{"compound": "gas-phase reaction Al(CH3CH(CH3)O)(CH3)2 + Si(OH)2(OSiH3)2 → Al(OSi(OH)(OSiH3)2)(CH3)2 + CH3CH(CH3)OH", "system": "second reactant: a molecular model of a geminal silanol; surface modeled: silica", "method": "collision-limit rate theory on ωB97M-V//ωB97X-D3(BJ)", "remark": "not checked against measurements; no saddle was found, and the real rate may be far lower; the pair has a much lower bound form, so the molecule may stay on the site instead; the new group bends back onto the metal, which a surface may not allow", "decadic logarithm of an upper limit on the reaction rate constant in cm³ per molecule per second at 100 °C in the high-pressure limit": -9.6, "decadic logarithm of an upper limit on the reaction rate constant in cm³ per molecule per second at 200 °C in the high-pressure limit": -9.5, "decadic logarithm of an upper limit on the reaction rate constant in cm³ per molecule per second at 300 °C in the high-pressure limit": -9.5, "decadic logarithm of an upper limit on the reaction rate constant in cm³ per molecule per second at 400 °C in the high-pressure limit": -9.5}
{"compound": "gas-phase protolysis Cu(acac)2 + CH3CH(CH3)OH → Cu(CH3CH(CH3)O)(acac) + Hacac", "system": "Hacac: acetylacetone (enol), acac: acetylacetonate", "method": "collision-limit rate theory on r2SCAN-D4//ωB97X-D3(BJ)", "remark": "the same calculation in ωB97M-V missed its lab check on rates; no saddle was found, and the real rate may be far lower", "decadic logarithm of an upper limit on the reaction rate constant in cm³ per molecule per second at 100 °C in the high-pressure limit": -21.0, "decadic logarithm of an upper limit on the reaction rate constant in cm³ per molecule per second at 200 °C in the high-pressure limit": -18.3, "decadic logarithm of an upper limit on the reaction rate constant in cm³ per molecule per second at 300 °C in the high-pressure limit": -16.6, "decadic logarithm of an upper limit on the reaction rate constant in cm³ per molecule per second at 400 °C in the high-pressure limit": -15.4}
{"compound": "ligand-exchange pathway from InHCl2 + BH3 to InH2Cl + BH2Cl in the gas phase", "method": "collision-limit rate theory on PBE0-D3(BJ)//ωB97X-D3(BJ)", "remark": "not checked against measurements; no saddle was found, and the real rate may be far lower", "decadic logarithm of an upper limit on the reaction rate constant in cm³ per molecule per second at 100 °C in the high-pressure limit": -9.7, "decadic logarithm of an upper limit on the reaction rate constant in cm³ per molecule per second at 200 °C in the high-pressure limit": -9.5, "decadic logarithm of an upper limit on the reaction rate constant in cm³ per molecule per second at 300 °C in the high-pressure limit": -9.4, "decadic logarithm of an upper limit on the reaction rate constant in cm³ per molecule per second at 400 °C in the high-pressure limit": -9.4}
{"compound": "ligand-exchange pathway from MoH2(O)Cl2 + BH3 to MoH3(O)Cl + BH2Cl in the gas phase", "method": "collision-limit rate theory on r2SCAN-D4//ωB97X-D3(BJ)", "remark": "not checked against measurements; no saddle was found, and the real rate may be far lower; the pair may lose H2 instead", "decadic logarithm of an upper limit on the reaction rate constant in cm³ per molecule per second at 100 °C in the high-pressure limit": -9.2, "decadic logarithm of an upper limit on the reaction rate constant in cm³ per molecule per second at 200 °C in the high-pressure limit": -9.2, "decadic logarithm of an upper limit on the reaction rate constant in cm³ per molecule per second at 300 °C in the high-pressure limit": -9.2, "decadic logarithm of an upper limit on the reaction rate constant in cm³ per molecule per second at 400 °C in the high-pressure limit": -9.1}
{"compound": "ligand-exchange pathway from ScCl3 + In(CH3)3 to Sc(CH3)Cl2 + In(CH3)2Cl in the gas phase", "method": "collision-limit rate theory on CCSD(T)//ωB97X-D3(BJ)", "remark": "not checked against measurements; no saddle was found, and the real rate may be far lower; the pair may be trapped as a complex", "decadic logarithm of an upper limit on the reaction rate constant in cm³ per molecule per second at 100 °C in the high-pressure limit": -17.1, "decadic logarithm of an upper limit on the reaction rate constant in cm³ per molecule per second at 200 °C in the high-pressure limit": -15.3, "decadic logarithm of an upper limit on the reaction rate constant in cm³ per molecule per second at 300 °C in the high-pressure limit": -14.1, "decadic logarithm of an upper limit on the reaction rate constant in cm³ per molecule per second at 400 °C in the high-pressure limit": -13.3}
{"compound": "gas-phase protolysis Ir(acac)(cod) + HN(CH3)2 → Ir(N(CH3)2)(cod) + Hacac", "system": "Hacac: acetylacetone (enol), acac: acetylacetonate, cod: 1,5-cyclooctadiene", "method": "collision-limit rate theory on PW6B95-D3(BJ)//ωB97X-D3(BJ)", "remark": "the same calculation in ωB97M-V missed its lab check on rates; no saddle was found, and the real rate may be far lower", "decadic logarithm of an upper limit on the reaction rate constant in cm³ per molecule per second at 100 °C in the high-pressure limit": -30.6, "decadic logarithm of an upper limit on the reaction rate constant in cm³ per molecule per second at 200 °C in the high-pressure limit": -25.8, "decadic logarithm of an upper limit on the reaction rate constant in cm³ per molecule per second at 300 °C in the high-pressure limit": -22.6, "decadic logarithm of an upper limit on the reaction rate constant in cm³ per molecule per second at 400 °C in the high-pressure limit": -20.4}
{"compound": "ligand-exchange pathway from TaH3I2 + BH3 to TaH4I + BH2I in the gas phase", "method": "collision-limit rate theory on PW6B95-D3(BJ)//ωB97X-D3(BJ)", "remark": "not checked against measurements; no saddle was found, and the real rate may be far lower; the pair may be trapped as a complex", "decadic logarithm of an upper limit on the reaction rate constant in cm³ per molecule per second at 100 °C in the high-pressure limit": -25.6, "decadic logarithm of an upper limit on the reaction rate constant in cm³ per molecule per second at 200 °C in the high-pressure limit": -22.0, "decadic logarithm of an upper limit on the reaction rate constant in cm³ per molecule per second at 300 °C in the high-pressure limit": -19.6, "decadic logarithm of an upper limit on the reaction rate constant in cm³ per molecule per second at 400 °C in the high-pressure limit": -17.9}
{"compound": "gas-phase protolysis Cu(P(CH3)3)(acac) + CH3OH → Cu(P(CH3)3)(CH3O) + Hacac", "system": "Hacac: acetylacetone (enol), acac: acetylacetonate", "method": "collision-limit rate theory on ωB97M-V//ωB97X-D3(BJ)", "remark": "this method missed its lab check on rates; no saddle was found, and the real rate may be far lower", "decadic logarithm of an upper limit on the reaction rate constant in cm³ per molecule per second at 100 °C in the high-pressure limit": -20.0, "decadic logarithm of an upper limit on the reaction rate constant in cm³ per molecule per second at 200 °C in the high-pressure limit": -17.5, "decadic logarithm of an upper limit on the reaction rate constant in cm³ per molecule per second at 300 °C in the high-pressure limit": -15.8, "decadic logarithm of an upper limit on the reaction rate constant in cm³ per molecule per second at 400 °C in the high-pressure limit": -14.7}
{"compound": "the gas-phase insertion RhCl(CO)2 + SiHCl → Rh(SiHCl2)(CO)2", "method": "collision theory for hard spheres 5 Å across", "remark": "not checked against measurements; no saddle was found, and the real rate may be far lower; may be far slower at low pressure", "decadic logarithm of an upper limit on the reaction rate constant in cm³ per molecule per second at 100 °C in the high-pressure limit": -9.5, "decadic logarithm of an upper limit on the reaction rate constant in cm³ per molecule per second at 200 °C in the high-pressure limit": -9.4, "decadic logarithm of an upper limit on the reaction rate constant in cm³ per molecule per second at 300 °C in the high-pressure limit": -9.4, "decadic logarithm of an upper limit on the reaction rate constant in cm³ per molecule per second at 400 °C in the high-pressure limit": -9.4}
{"compound": "ligand-exchange pathway from WOF4 + AlI3 to WOF3I + AlFI2 in the gas phase", "method": "collision-limit rate theory on ωB97M-V//ωB97X-D3(BJ)", "remark": "not checked against measurements; no saddle was found, and the real rate may be far lower", "decadic logarithm of an upper limit on the reaction rate constant in cm³ per molecule per second at 100 °C in the high-pressure limit": -10.0, "decadic logarithm of an upper limit on the reaction rate constant in cm³ per molecule per second at 200 °C in the high-pressure limit": -9.8, "decadic logarithm of an upper limit on the reaction rate constant in cm³ per molecule per second at 300 °C in the high-pressure limit": -9.8, "decadic logarithm of an upper limit on the reaction rate constant in cm³ per molecule per second at 400 °C in the high-pressure limit": -9.7}
{"compound": "gas-phase protolysis Ir(acac)(CO)2 + CH3CH(CH3)OH → Ir(CH3CH(CH3)O)(CO)2 + Hacac", "system": "Hacac: acetylacetone (enol), acac: acetylacetonate", "method": "collision-limit rate theory on r2SCAN-D4//ωB97X-D3(BJ)", "remark": "the same calculation in ωB97M-V missed its lab check on rates; no saddle was found, and the real rate may be far lower", "decadic logarithm of an upper limit on the reaction rate constant in cm³ per molecule per second at 100 °C in the high-pressure limit": -25.6, "decadic logarithm of an upper limit on the reaction rate constant in cm³ per molecule per second at 200 °C in the high-pressure limit": -21.9, "decadic logarithm of an upper limit on the reaction rate constant in cm³ per molecule per second at 300 °C in the high-pressure limit": -19.5, "decadic logarithm of an upper limit on the reaction rate constant in cm³ per molecule per second at 400 °C in the high-pressure limit": -17.7}
{"compound": "gas-phase ligand exchange Nb((CH3)3CN)(N(CH3)2)3 + AlH(CH3)2 → NbH((CH3)3CN)(N(CH3)2)2 + Al(N(CH3)2)(CH3)2", "method": "collision theory for hard spheres 5 Å across", "remark": "not checked against measurements; no saddle was found, and the real rate may be far lower; the pair may be trapped as a complex", "decadic logarithm of an upper limit on the reaction rate constant in cm³ per molecule per second at 100 °C in the high-pressure limit": -9.5, "decadic logarithm of an upper limit on the reaction rate constant in cm³ per molecule per second at 200 °C in the high-pressure limit": -9.5, "decadic logarithm of an upper limit on the reaction rate constant in cm³ per molecule per second at 300 °C in the high-pressure limit": -9.4, "decadic logarithm of an upper limit on the reaction rate constant in cm³ per molecule per second at 400 °C in the high-pressure limit": -9.4}
{"compound": "gas-phase conversion of ScCl3 to Sc(CH3CH2O)Cl2 via protonolysis by CH3CH2OH with release of HCl", "method": "collision-limit rate theory on PW6B95-D3(BJ)//ωB97X-D3(BJ)", "remark": "the same calculation in ωB97M-V missed its lab check on rates; no saddle was found, and the real rate may be far lower; the pair may be trapped as a complex", "decadic logarithm of an upper limit on the reaction rate constant in cm³ per molecule per second at 100 °C in the high-pressure limit": -10.7, "decadic logarithm of an upper limit on the reaction rate constant in cm³ per molecule per second at 200 °C in the high-pressure limit": -10.5, "decadic logarithm of an upper limit on the reaction rate constant in cm³ per molecule per second at 300 °C in the high-pressure limit": -10.3, "decadic logarithm of an upper limit on the reaction rate constant in cm³ per molecule per second at 400 °C in the high-pressure limit": -10.2}
{"compound": "the gas-phase oxidative addition Ru(CO)4 + PH3 → RuH(PH2)(CO)4", "method": "collision theory for hard spheres 5 Å across", "remark": "not checked against measurements; no saddle was found, and the real rate may be far lower; may be far slower at low pressure", "decadic logarithm of an upper limit on the reaction rate constant in cm³ per molecule per second at 100 °C in the high-pressure limit": -9.4, "decadic logarithm of an upper limit on the reaction rate constant in cm³ per molecule per second at 200 °C in the high-pressure limit": -9.3, "decadic logarithm of an upper limit on the reaction rate constant in cm³ per molecule per second at 300 °C in the high-pressure limit": -9.3, "decadic logarithm of an upper limit on the reaction rate constant in cm³ per molecule per second at 400 °C in the high-pressure limit": -9.3}
{"compound": "gas-phase conversion of Ni(NH2)Cl to Ni(NH2)2 via protonolysis by NH3 with release of HCl", "method": "collision-limit rate theory on PBE0-D3(BJ)//ωB97X-D3(BJ)", "remark": "the same calculation in ωB97M-V missed its lab check on rates; no saddle was found, and the real rate may be far lower", "decadic logarithm of an upper limit on the reaction rate constant in cm³ per molecule per second at 100 °C in the high-pressure limit": -24.5, "decadic logarithm of an upper limit on the reaction rate constant in cm³ per molecule per second at 200 °C in the high-pressure limit": -21.3, "decadic logarithm of an upper limit on the reaction rate constant in cm³ per molecule per second at 300 °C in the high-pressure limit": -19.2, "decadic logarithm of an upper limit on the reaction rate constant in cm³ per molecule per second at 400 °C in the high-pressure limit": -17.7}
{"compound": "ligand-exchange pathway from ZrH3F + SiH4 to ZrH4 + SiH3F in the gas phase", "method": "collision-limit rate theory on PBE0-D3(BJ)//ωB97X-D3(BJ)", "remark": "not checked against measurements; no saddle was found, and the real rate may be far lower", "decadic logarithm of an upper limit on the reaction rate constant in cm³ per molecule per second at 100 °C in the high-pressure limit": -27.6, "decadic logarithm of an upper limit on the reaction rate constant in cm³ per molecule per second at 200 °C in the high-pressure limit": -23.7, "decadic logarithm of an upper limit on the reaction rate constant in cm³ per molecule per second at 300 °C in the high-pressure limit": -21.2, "decadic logarithm of an upper limit on the reaction rate constant in cm³ per molecule per second at 400 °C in the high-pressure limit": -19.4}
{"compound": "gas-phase protolysis Co(tmeda)Cl2 + CH3CH(CH3)OH → Co(CH3CH(CH3)O)(tmeda)Cl + HCl", "system": "tmeda: tetramethylethylenediamine", "method": "collision-limit rate theory on ωB97M-V//ωB97X-D3(BJ)", "remark": "this method missed its lab check on rates; no saddle was found, and the real rate may be far lower", "decadic logarithm of an upper limit on the reaction rate constant in cm³ per molecule per second at 100 °C in the high-pressure limit": -23.7, "decadic logarithm of an upper limit on the reaction rate constant in cm³ per molecule per second at 200 °C in the high-pressure limit": -21.1, "decadic logarithm of an upper limit on the reaction rate constant in cm³ per molecule per second at 300 °C in the high-pressure limit": -19.4, "decadic logarithm of an upper limit on the reaction rate constant in cm³ per molecule per second at 400 °C in the high-pressure limit": -18.2}
{"compound": "the gas-phase protolysis ScBr2I + HI → ScBrI2 + HBr", "method": "collision-limit rate theory on ωB97M-V//ωB97X-D3(BJ)", "remark": "this method missed its lab check on rates; no saddle was found, and the real rate may be far lower", "decadic logarithm of an upper limit on the reaction rate constant in cm³ per molecule per second at 100 °C in the high-pressure limit": -11.6, "decadic logarithm of an upper limit on the reaction rate constant in cm³ per molecule per second at 200 °C in the high-pressure limit": -11.1, "decadic logarithm of an upper limit on the reaction rate constant in cm³ per molecule per second at 300 °C in the high-pressure limit": -10.8, "decadic logarithm of an upper limit on the reaction rate constant in cm³ per molecule per second at 400 °C in the high-pressure limit": -10.6}
{"compound": "gas-phase protolysis Ni(tmeda)ClF + HF → Ni(tmeda)F2 + HCl", "system": "tmeda: tetramethylethylenediamine", "method": "collision-limit rate theory on ωB97M-V//ωB97X-D3(BJ)", "remark": "this method missed its lab check on rates; no saddle was found, and the real rate may be far lower", "decadic logarithm of an upper limit on the reaction rate constant in cm³ per molecule per second at 100 °C in the high-pressure limit": -17.4, "decadic logarithm of an upper limit on the reaction rate constant in cm³ per molecule per second at 200 °C in the high-pressure limit": -15.6, "decadic logarithm of an upper limit on the reaction rate constant in cm³ per molecule per second at 300 °C in the high-pressure limit": -14.5, "decadic logarithm of an upper limit on the reaction rate constant in cm³ per molecule per second at 400 °C in the high-pressure limit": -13.6}
{"compound": "gas-phase protolysis Co(acac)2 + H2O2 → Co(acac)(OOH) + Hacac", "system": "Hacac: acetylacetone (enol), acac: acetylacetonate", "method": "collision-limit rate theory on PBE0-D3(BJ)//ωB97X-D3(BJ)", "remark": "the same calculation in ωB97M-V missed its lab check on rates; no saddle was found, and the real rate may be far lower", "decadic logarithm of an upper limit on the reaction rate constant in cm³ per molecule per second at 100 °C in the high-pressure limit": -21.5, "decadic logarithm of an upper limit on the reaction rate constant in cm³ per molecule per second at 200 °C in the high-pressure limit": -18.4, "decadic logarithm of an upper limit on the reaction rate constant in cm³ per molecule per second at 300 °C in the high-pressure limit": -16.5, "decadic logarithm of an upper limit on the reaction rate constant in cm³ per molecule per second at 400 °C in the high-pressure limit": -15.1}
{"compound": "formation of In(GeH2F)F2 from InF3 and GeH2 via gas-phase insertion", "method": "collision theory for hard spheres 5 Å across", "remark": "not checked against measurements; no saddle was found, and the real rate may be far lower; may be far slower at low pressure", "decadic logarithm of an upper limit on the reaction rate constant in cm³ per molecule per second at 100 °C in the high-pressure limit": -9.5, "decadic logarithm of an upper limit on the reaction rate constant in cm³ per molecule per second at 200 °C in the high-pressure limit": -9.5, "decadic logarithm of an upper limit on the reaction rate constant in cm³ per molecule per second at 300 °C in the high-pressure limit": -9.4, "decadic logarithm of an upper limit on the reaction rate constant in cm³ per molecule per second at 400 °C in the high-pressure limit": -9.4}
{"compound": "ligand-exchange pathway from ZrF4 + TiCl4 to ZrClF3 + TiCl3F in the gas phase", "method": "collision-limit rate theory on PW6B95-D3(BJ)//ωB97X-D3(BJ)", "remark": "not checked against measurements; no saddle was found, and the real rate may be far lower", "decadic logarithm of an upper limit on the reaction rate constant in cm³ per molecule per second at 100 °C in the high-pressure limit": -9.7, "decadic logarithm of an upper limit on the reaction rate constant in cm³ per molecule per second at 200 °C in the high-pressure limit": -9.6, "decadic logarithm of an upper limit on the reaction rate constant in cm³ per molecule per second at 300 °C in the high-pressure limit": -9.6, "decadic logarithm of an upper limit on the reaction rate constant in cm³ per molecule per second at 400 °C in the high-pressure limit": -9.5}
{"compound": "ligand-exchange pathway from RhCl(CO)2 + Ga(CH3)3 to Rh(CH3)(CO)2 + Ga(CH3)2Cl in the gas phase", "method": "collision-limit rate theory on PBE0-D3(BJ)//ωB97X-D3(BJ)", "remark": "not checked against measurements; no saddle was found, and the real rate may be far lower; the pair may be trapped as a complex", "decadic logarithm of an upper limit on the reaction rate constant in cm³ per molecule per second at 100 °C in the high-pressure limit": -9.6, "decadic logarithm of an upper limit on the reaction rate constant in cm³ per molecule per second at 200 °C in the high-pressure limit": -9.5, "decadic logarithm of an upper limit on the reaction rate constant in cm³ per molecule per second at 300 °C in the high-pressure limit": -9.5, "decadic logarithm of an upper limit on the reaction rate constant in cm³ per molecule per second at 400 °C in the high-pressure limit": -9.5}
{"compound": "the gas-phase protolysis Sc(N(CH3)2)3 + CH3OH → Sc(N(CH3)2)2(CH3O) + HN(CH3)2", "method": "collision theory for hard spheres 5 Å across", "remark": "not checked against measurements; no saddle was found, and the real rate may be far lower", "decadic logarithm of an upper limit on the reaction rate constant in cm³ per molecule per second at 100 °C in the high-pressure limit": -9.4, "decadic logarithm of an upper limit on the reaction rate constant in cm³ per molecule per second at 200 °C in the high-pressure limit": -9.3, "decadic logarithm of an upper limit on the reaction rate constant in cm³ per molecule per second at 300 °C in the high-pressure limit": -9.3, "decadic logarithm of an upper limit on the reaction rate constant in cm³ per molecule per second at 400 °C in the high-pressure limit": -9.2}
{"compound": "ligand-exchange pathway from HfF4 + In(CH3)3 to Hf(CH3)F3 + In(CH3)2F in the gas phase", "method": "collision-limit rate theory on PBE0-D3(BJ)//ωB97X-D3(BJ)", "remark": "not checked against measurements; no saddle was found, and the real rate may be far lower", "decadic logarithm of an upper limit on the reaction rate constant in cm³ per molecule per second at 100 °C in the high-pressure limit": -21.9, "decadic logarithm of an upper limit on the reaction rate constant in cm³ per molecule per second at 200 °C in the high-pressure limit": -19.1, "decadic logarithm of an upper limit on the reaction rate constant in cm³ per molecule per second at 300 °C in the high-pressure limit": -17.3, "decadic logarithm of an upper limit on the reaction rate constant in cm³ per molecule per second at 400 °C in the high-pressure limit": -16.0}
{"compound": "formation of Ga(GeH2CH3)(CH3)2 from Ga(CH3)3 and GeH2 via gas-phase insertion", "method": "collision theory for hard spheres 5 Å across", "remark": "not checked against measurements; no saddle was found, and the real rate may be far lower; may be far slower at low pressure", "decadic logarithm of an upper limit on the reaction rate constant in cm³ per molecule per second at 100 °C in the high-pressure limit": -9.5, "decadic logarithm of an upper limit on the reaction rate constant in cm³ per molecule per second at 200 °C in the high-pressure limit": -9.4, "decadic logarithm of an upper limit on the reaction rate constant in cm³ per molecule per second at 300 °C in the high-pressure limit": -9.4, "decadic logarithm of an upper limit on the reaction rate constant in cm³ per molecule per second at 400 °C in the high-pressure limit": -9.4}
{"compound": "ligand-exchange pathway from ZrH3Cl + SiH4 to ZrH4 + SiH3Cl in the gas phase", "method": "collision-limit rate theory on CCSD(T)//ωB97X-D3(BJ)", "remark": "not checked against measurements; no saddle was found, and the real rate may be far lower", "decadic logarithm of an upper limit on the reaction rate constant in cm³ per molecule per second at 100 °C in the high-pressure limit": -29.7, "decadic logarithm of an upper limit on the reaction rate constant in cm³ per molecule per second at 200 °C in the high-pressure limit": -25.4, "decadic logarithm of an upper limit on the reaction rate constant in cm³ per molecule per second at 300 °C in the high-pressure limit": -22.6, "decadic logarithm of an upper limit on the reaction rate constant in cm³ per molecule per second at 400 °C in the high-pressure limit": -20.6}
{"compound": "ligand-exchange pathway from ScBr3 + Al(C2H5)3 to Sc(C2H5)Br2 + Al(C2H5)2Br in the gas phase", "method": "collision-limit rate theory on CCSD(T)//ωB97X-D3(BJ)", "remark": "not checked against measurements; no saddle was found, and the real rate may be far lower; the pair may be trapped as a complex", "decadic logarithm of an upper limit on the reaction rate constant in cm³ per molecule per second at 100 °C in the high-pressure limit": -11.4, "decadic logarithm of an upper limit on the reaction rate constant in cm³ per molecule per second at 200 °C in the high-pressure limit": -10.8, "decadic logarithm of an upper limit on the reaction rate constant in cm³ per molecule per second at 300 °C in the high-pressure limit": -10.4, "decadic logarithm of an upper limit on the reaction rate constant in cm³ per molecule per second at 400 °C in the high-pressure limit": -10.1}
{"compound": "the gas-phase protolysis Ga(OH)2F + H2O → Ga(OH)3 + HF", "method": "collision-limit rate theory on PW6B95-D3(BJ)//ωB97X-D3(BJ)", "remark": "the same calculation in ωB97M-V missed its lab check on rates; no saddle was found, and the real rate may be far lower", "decadic logarithm of an upper limit on the reaction rate constant in cm³ per molecule per second at 100 °C in the high-pressure limit": -13.7, "decadic logarithm of an upper limit on the reaction rate constant in cm³ per molecule per second at 200 °C in the high-pressure limit": -12.9, "decadic logarithm of an upper limit on the reaction rate constant in cm³ per molecule per second at 300 °C in the high-pressure limit": -12.3, "decadic logarithm of an upper limit on the reaction rate constant in cm³ per molecule per second at 400 °C in the high-pressure limit": -11.8}
{"compound": "gas-phase conversion of Al(OH)2F to Al(OH)3 via protonolysis by H2O with release of HF", "method": "collision-limit rate theory on ωB97M-V//ωB97X-D3(BJ)", "remark": "this method missed its lab check on rates; no saddle was found, and the real rate may be far lower", "decadic logarithm of an upper limit on the reaction rate constant in cm³ per molecule per second at 100 °C in the high-pressure limit": -16.4, "decadic logarithm of an upper limit on the reaction rate constant in cm³ per molecule per second at 200 °C in the high-pressure limit": -15.0, "decadic logarithm of an upper limit on the reaction rate constant in cm³ per molecule per second at 300 °C in the high-pressure limit": -14.1, "decadic logarithm of an upper limit on the reaction rate constant in cm³ per molecule per second at 400 °C in the high-pressure limit": -13.4}
{"compound": "ligand-exchange pathway from WH2Cl3 + BH3 to WH3Cl2 + BH2Cl in the gas phase", "method": "collision-limit rate theory on CCSD(T)//ωB97X-D3(BJ)", "remark": "not checked against measurements; no saddle was found, and the real rate may be far lower; a structure keeps a stray imaginary mode; strong spin-orbit coupling is left out", "decadic logarithm of an upper limit on the reaction rate constant in cm³ per molecule per second at 100 °C in the high-pressure limit": -10.2, "decadic logarithm of an upper limit on the reaction rate constant in cm³ per molecule per second at 200 °C in the high-pressure limit": -9.9, "decadic logarithm of an upper limit on the reaction rate constant in cm³ per molecule per second at 300 °C in the high-pressure limit": -9.7, "decadic logarithm of an upper limit on the reaction rate constant in cm³ per molecule per second at 400 °C in the high-pressure limit": -9.6}
{"compound": "the gas-phase ligand exchange Al(C2H5)Cl2 + Zn(C2H5)2 → Al(C2H5)2Cl + Zn(C2H5)Cl", "method": "collision-limit rate theory on PBE0-D3(BJ)//ωB97X-D3(BJ)", "remark": "not checked against measurements; no saddle was found, and the real rate may be far lower", "decadic logarithm of an upper limit on the reaction rate constant in cm³ per molecule per second at 100 °C in the high-pressure limit": -9.7, "decadic logarithm of an upper limit on the reaction rate constant in cm³ per molecule per second at 200 °C in the high-pressure limit": -9.7, "decadic logarithm of an upper limit on the reaction rate constant in cm³ per molecule per second at 300 °C in the high-pressure limit": -9.7, "decadic logarithm of an upper limit on the reaction rate constant in cm³ per molecule per second at 400 °C in the high-pressure limit": -9.8}